Calculated properties

crystal & case & functional & remark & nuclear quadrupole coupling constant C_Q of ¹⁷O [MHz] & electric field gradient asymmetry parameter \\
\hline
amorphous InGaZnO4 & O atom (bonded to 3 In and 2 Ga; 3.79 Å from the defect) at an O vacancy (charge 0; the missing O was bonded to 2 In, 1 Ga and 1 Zn; nearest metals In at 2.1 Å, Zn at 2.2 Å, In at 2.3 Å, Ga at 2.4 Å and Zn at 3.3 Å) & r2SCAN & such values missed their lab check; a learned potential made the glass & -3.06 & 0.74 \\